DFT results

When tetragonal Ru2CaSb2 (I4/mmm, no. 139) is calculated with HSEsol, the calculated band gap is 0.00 eV.
We ran DFT-r2SCAN on trigonal PbCd3STe3 (P3m1, no. 156) (in the unit cell of Cd3HgSTe3) and found that its mean distance to the nearest neighbour is 2.709 Å and its mean distance from the Pb site to its 4 nearest neighbours is 3.057 Å.
We ran AM05 on tetragonal Ba2SbBr (P4/mmm, no. 123) (remark: without LO-TO splitting) and found that its highest zone-center phonon frequency is 111 cm-1.
We ran WC on cubic AlCoVLi (F-43m, no. 216) (under biaxial strain of -2.4% in the (001) plane) (remark: doubtful: the gap is so narrow that the bands may be crossed or inverted) and found that its calculated smallest direct gap is 0.789 eV.
When NaMgAu2In2 (P-3m1) is calculated with DFT-HSE06, the density of states within about 0.2 eV of the Fermi level is 0.239 states/eV per atom, the shear modulus (Hill average) is 20.75 GPa, the Young's modulus (Hill average) is 55.19 GPa, the elastic constant C11 is 118.0 GPa, the elastic constant C12 is 73.01 GPa and the elastic constant C13 is 28.00 GPa.
We ran DFT-r2SCAN on cubic ZnAgAu2 (Fm-3m, no. 225) (at p = 16 GPa) and found that its lattice constant a is 6.231 Å, its density is 15.57 g/cm³, its mean distance to the nearest neighbour is 2.698 Å and its mean distance from the Au site to its 8 nearest neighbours is 2.698 Å.
When rhombohedral ZnYPS (R-3m, no. 166) is calculated with r²SCAN+D3(BJ), the hole mass (harmonic mean over directions) is 0.406 m_e.
We ran PET-OMAD-S (machine-learned potential) on hexagonal SnZnMg (P63/mmc, no. 194) and found that its elastic constant C11 is 61.15 GPa, its elastic constant C12 is 70.49 GPa, its elastic constant C13 is 37.21 GPa, its elastic constant C33 is 88.54 GPa and its elastic constant C44 is 5.76 GPa.